First-principles data

[RPBE] Si substituting for Ni at the coincidence interface of NiAl(110) with Ru(0001), one solute atom per 0.93 nm², matched at 8:15 surface cells, rotated by 30°, Ru strained by -0.2% and -2.2% (remark: the same calculation in r2SCAN missed its lab check; an idealized interface, with no sites tried inside the Ru; the conductor would break within itself first): change in ideal work of separation per segregant atom, Rice-Wang thermodynamic model, segregant on the Ru fracture surface (negative if embrittling) = 0.16 eV
[r²SCAN] C at the Σ17 (530)/[001] STGB of body-centered cubic Mo, solute concentration at the boundary of 1 atom/0.87 nm² (remark: only its sign was checked against measurements): free-surface minus interface segregation energy per solute atom (Rice-Wang, negative = embrittling), with the most stable site on either fracture surface = -0.31 eV, work of separation with solute minus that without, per area (solute at the most stable site of either fracture surface) = -0.06 J/m²
[r²SCAN] Σ5 (310)[001] symmetric tilt coincidence-site-lattice boundary in CsCl-type RuAl with W occupying the Al site, solute concentration at the boundary of 1 atom/0.84 nm² (remark: not checked against measurements): free-surface minus interface segregation energy per solute atom (Rice-Wang, negative = embrittling), with the most stable site on either fracture surface = -0.23 eV, work of separation with solute minus that without, per area (solute at the most stable site of either fracture surface) = -0.04 J/m², segregation energy at the free surface for the solute in its preferred site on either fracture surface, zero at a substitutional site in bulk RuAl (negative = segregates) = 0.24 eV
[GGA-PBEsol] substitutional Cu on Si sites at the (110) twin boundary of MnP-type NiSi, solute concentration at the boundary of 1 atom/0.68 nm² (remark: not checked against measurements; the fracture surfaces are metastable): free-surface minus interface segregation energy per solute atom (Rice-Wang, negative = embrittling), with the most stable site on either fracture surface = 0.28 eV
[RPBE] Ti at the Mo(110)/TiN(111) coincidence interface with N-terminated TiN, interfacial solute density of one atom per 0.98 nm², 14:13 surface cells in coincidence at 0.8°, TiN side strained by 0.2% and -2.7% (remark: the same calculation in r2SCAN missed its lab check; an idealized interface, with no sites tried inside the TiN; the fracture surfaces are metastable): change in ideal work of separation per segregant atom, Rice-Wang thermodynamic model, segregant on the Mo fracture surface (negative if embrittling) = 0.98 eV
[RPBE] Co at the coincidence interface of Cu(111) with Ta-terminated WC-type TaN(0001), one solute atom per 0.66 nm², matched at 4:3 surface cells, rotated by 30°, TaN strained by -0.6% and -0.6% (remark: the same calculation in r2SCAN missed its lab check; an idealized interface, with no sites tried inside the TaN; the conductor would break within itself first): change in ideal work of separation per segregant atom, Rice-Wang thermodynamic model, segregant on the Cu fracture surface (negative if embrittling) = 0.53 eV
[GGA-PBEsol] Cl on a grain-boundary Al site in L12 Al3Sc (Σ11 symmetric tilt, plane (113), axis [1-10]), solute concentration at the boundary of 1 atom/1.11 nm² (remark: not checked against measurements): free-surface minus interface segregation energy per solute atom (Rice-Wang, negative = embrittling), with the most stable site on either fracture surface = -2.17 eV
[RPBE] O segregated to the coincidence interface between Ru(0001) and TiN(001), interfacial solute density of one atom per 1.01 nm², 16:11 surface cells in coincidence at 4.3°, TiN side strained by 3.1% and -0.2% (remark: the same calculation in r2SCAN missed its lab check; an idealized interface, with no sites tried inside the TiN): change in ideal work of separation per segregant atom, Rice-Wang thermodynamic model, segregant on the Ru fracture surface (negative if embrittling) = -2.06 eV
[GGA-PBEsol] substitutional Cu on the Si sublattice at the Σ5 (310)/[001] STGB in fluorite CoSi2, solute concentration at the boundary of 1 atom/0.89 nm² (remark: not checked against measurements; the fracture surfaces are metastable): free-surface minus interface segregation energy per solute atom (Rice-Wang, negative = embrittling), with the most stable site on either fracture surface = -0.35 eV
[r²SCAN] C solute atom at the [001] symmetric tilt Σ5 (210) grain boundary in face-centred cubic Ir, solute concentration at the boundary of 1 atom/0.83 nm² (remark: only its sign was checked against measurements; the fracture surfaces are metastable): free-surface minus interface segregation energy per solute atom (Rice-Wang, negative = embrittling), with the most stable site on either fracture surface = -1.29 eV, work of separation with solute minus that without, per area (solute at the most stable site of either fracture surface) = -0.25 J/m²
[GGA-PBEsol] Cu at the (10-13)[1-210] symmetric tilt grain boundary in hcp Ru, one solute atom per 0.67 nm² (remark: only its sign in r2SCAN was checked against measurements): Rice-Wang change in cleavage work per impurity atom (negative when embrittling), impurity left in place on cleavage = -0.67 eV
[GGA-PBEsol] P substituting for Co at the coincidence interface of Si-terminated CoSi2(111) with β-Si3N4(0001), interfacial solute density of one atom per 0.49 nm², 4:1 surface cells in coincidence at 0°, Si3N4 side strained by -1.2% and -1.2% (remark: the same calculation in r2SCAN missed its lab check; an idealized interface, with no sites tried inside the Si3N4; the fracture surfaces are metastable): solute-induced change in the work of separation per solute atom in the Rice-Wang model, solute on the CoSi2 side after fracture (negative = embrittling) = -0.37 eV
[r²SCAN] Ru at the Σ3 (112)[1-10] symmetric tilt grain boundary in fcc Rh, one solute atom per 0.71 nm² (remark: only its sign was checked against measurements): free-surface minus interface segregation energy per solute atom (Rice-Wang, negative = embrittling), with the most stable site on either fracture surface = -0.03 eV, work of separation with solute minus that without, per area (solute at the most stable site of either fracture surface) = -0.01 J/m²
[r²SCAN] grain-boundary Ag in fcc Cu, S11 (332)[1-10] symmetric tilt boundary, solute concentration at the boundary of 1 atom/1.20 nm² (remark: only its sign was checked against measurements): free-surface minus interface segregation energy per solute atom (Rice-Wang, negative = embrittling), with the most stable site on either fracture surface = -0.29 eV, work of separation with solute minus that without, per area (solute at the most stable site of either fracture surface) = -0.04 J/m²
[RPBE] Cd solute at the Σ7(321)[-111] STGB of fcc Al, solute concentration at the boundary of 1 atom/1.19 nm² (remark: only its sign in r2SCAN was checked against measurements): Rice-Wang change in cleavage work per impurity atom (negative when embrittling), impurity left in place on cleavage = -0.22 eV
[RPBE] interstitial B at the coincidence interface of Si-terminated NiSi2(111) with Ti-terminated TiN(111), interfacial solute density of one atom per 0.88 nm², 7:12 surface cells in coincidence at 10.9°, TiN side strained by -2.8% and -2.8% (remark: the same calculation in r2SCAN missed its lab check; an idealized interface, with no sites tried inside the TiN; the conductor would break within itself first; a host atom has crossed to the other face): solute-induced change in the work of separation per solute atom in the Rice-Wang model, solute on the TiN side after fracture (negative = embrittling) = -0.45 eV
[GGA-PBEsol] Σ5 (210)[001] symmetric tilt coincidence-site-lattice boundary in CsCl-type NiAl with Si occupying the Ni site, solute concentration at the boundary of 1 atom/0.73 nm² (remark: not checked against measurements): free-surface minus interface segregation energy per solute atom (Rice-Wang, negative = embrittling), with the most stable site on either fracture surface = -1.03 eV
[GGA-PBEsol] Cu replacing Si at the (114)[1-10] STGB in C11b WSi2, solute concentration at the boundary of 1 atom/0.82 nm² (remark: not checked against measurements): Rice-Wang change in cleavage work per impurity atom (negative when embrittling), impurity left in place on cleavage = 0.70 eV
[RPBE] Tl at the Σ7 (321)[-111] symmetric tilt grain boundary in fcc Au, one solute atom per 0.95 nm² (remark: only its sign in r2SCAN was checked against measurements): free-surface minus interface segregation energy per solute atom (Rice-Wang, negative = embrittling), with the most stable site on either fracture surface = -0.91 eV
[RPBE] Cu at the Rh(111)/β-Si3N4(0001) coincidence interface, interfacial solute density of one atom per 1.56 nm², 25:3 surface cells in coincidence at 30°, Si3N4 side strained by 2% and 2% (remark: the same calculation in r2SCAN missed its lab check; an idealized interface, with no sites tried inside the Si3N4; includes a transfer of charge that parted faces wouldn't have): solute-induced change in the work of separation per solute atom in the Rice-Wang model, solute on the Si3N4 side after fracture (negative = embrittling) = 0.99 eV
[GGA-PBEsol] sulfur substituted for titanium at the (101) twin boundary in C54-structured TiSi2, 0.80 nm² of boundary area per solute atom, cell axes in order of increasing length a, b, c (remark: not checked against measurements): free-surface minus interface segregation energy per solute atom (Rice-Wang, negative = embrittling), with the most stable site on either fracture surface = -4.07 eV
[RPBE] Cu substituting for Ir at the Σ3 (111)[1-10] symmetric tilt grain boundary in IrAl with the CsCl structure, solute concentration at the boundary of 1 atom/0.62 nm² (remark: not checked against measurements; the fracture surfaces are metastable): free-surface minus interface segregation energy per solute atom (Rice-Wang, negative = embrittling), with the most stable site on either fracture surface = -1.28 eV
[RPBE] B at the coincidence interface of Cu(111) with Ru(0001), one solute atom per 0.72 nm², matched at 13:12 surface cells, rotated by 16.1°, Ru strained by -2.7% and -2.7% (remark: the same calculation in r2SCAN missed its lab check; an idealized interface, with no sites tried inside the Ru; the conductor would break within itself first): change in ideal work of separation per segregant atom, Rice-Wang thermodynamic model, segregant on the Cu fracture surface (negative if embrittling) = 1.56 eV
[RPBE] interstitial B at the metastable form of the Σ5 (310)[001] symmetric tilt grain boundary in θ-CuAl2, solute concentration at the boundary of 1 atom/0.91 nm² (remark: not checked against measurements): Rice-Wang change in cleavage work per impurity atom (negative when embrittling), impurity left in place on cleavage = 0.30 eV
[RPBE] H at the coincidence interface of Mo(110) with Ti(0001), one solute atom per 1.05 nm², matched at 15:14 surface cells, rotated by 0.4°, Ti strained by 1.4% and -0.6% (remark: the same calculation in r2SCAN missed its lab check; an idealized interface, with no sites tried inside the Ti; the partner has distorted; the host has moments that may be an artifact): change in ideal work of separation per segregant atom, Rice-Wang thermodynamic model, segregant on the Mo fracture surface (negative if embrittling) = -0.10 eV
[RPBE] Ni at the Σ5 (210)[001] symmetric tilt grain boundary in fcc Ag, one solute atom per 0.75 nm² (remark: only its sign in r2SCAN was checked against measurements): Rice-Wang change in cleavage work per impurity atom (negative when embrittling), impurity left in place on cleavage = 0.68 eV
[RPBE] S incorporated on an interfacial Sc lattice site in a commensurate Al3Sc(111)/Ti(0001) heterostructure, area per solute 0.87 nm², surface cell ratio 1:4, relative rotation 0°, residual Ti strain -1.6% / -1.6% (remark: the same calculation in r2SCAN missed its lab check; an idealized interface, with no sites tried inside the Ti; the conductor would break within itself first): solute-induced change in the work of separation per solute atom in the Rice-Wang model, solute on the Al3Sc side after fracture (negative = embrittling) = 0.47 eV
[RPBE] nitrogen incorporated interstitially at the coincidence phase boundary between Si-terminated, (111)-oriented CoSi2 and (0001)-oriented titanium, area per solute 0.86 nm², surface cell ratio 7:12, relative rotation 10.9°, residual Ti strain -2.2% / -2.2% (remark: the same calculation in r2SCAN missed its lab check; an idealized interface, with no sites tried inside the Ti; the partner has distorted; the fracture surfaces are metastable; the interface was relaxed in a higher electronic state; the conductor would break within itself first): change in ideal work of separation per segregant atom, Rice-Wang thermodynamic model, segregant on the Ti fracture surface (negative if embrittling) = 0.25 eV
[GGA-PBEsol] interstitial O at the coincidence interface of RuAl(110) with Ta-terminated WC-type TaN(0001), interfacial solute density of one atom per 1.51 nm², 6:10 surface cells in coincidence at 24.7°, TaN side strained by 1.6% and -0.5% (remark: the same calculation in r2SCAN missed its lab check; an idealized interface, with no sites tried inside the TaN; the conductor would break within itself first): solute-induced change in the work of separation per solute atom in the Rice-Wang model, solute on the RuAl side after fracture (negative = embrittling) = -0.57 eV
[RPBE] interfacial N in the Ir(111)/Ta-TaN(0001) coincidence interface (Ta-terminated TaN, WC structure type), interfacial solute density of one atom per 1.02 nm², 16:13 surface cells in coincidence at 13.9°, TaN side strained by 2.7% and 2.7% (remark: the same calculation in r2SCAN missed its lab check; an idealized interface, with no sites tried inside the TaN; the conductor would break within itself first): change in ideal work of separation per segregant atom, Rice-Wang thermodynamic model, segregant on the Ir fracture surface (negative if embrittling) = -0.24 eV
[RPBE] Al-site Mn at the coincidence interface of NiAl(110) on O-terminated α-quartz SiO2(0001), interfacial solute density of one atom per 1.74 nm², 15:8 surface cells in coincidence at 30°, SiO2 side strained by 2.9% and 0.8% (remark: the same calculation in r2SCAN missed its lab check; an idealized interface, with no sites tried inside the SiO2; the partner has distorted; the conductor would break within itself first; the fracture surfaces are metastable; the bare oxygen-rich face may have a lower form): solute-induced change in the work of separation per solute atom in the Rice-Wang model, solute on the NiAl side after fracture (negative = embrittling) = -0.07 eV
[RPBE] interstitial H at the metastable form of the coincidence interface of RuAl(110) with O-terminated α-quartz SiO2(0001), interfacial solute density of one atom per 1.26 nm², 10:6 surface cells in coincidence at 0°, SiO2 side strained by 1.1% and -1% (remark: the same calculation in r2SCAN missed its lab check; an idealized interface, with no sites tried inside the SiO2; the partner has distorted; the clean interface may be only metastable; the host has moments that may be an artifact; the interface was relaxed in a higher electronic state; the conductor would break within itself first; the fracture surfaces are metastable; the bare oxygen-rich face may have a lower form): solute-induced change in the work of separation per solute atom in the Rice-Wang model, solute on the RuAl side after fracture (negative = embrittling) = 0.11 eV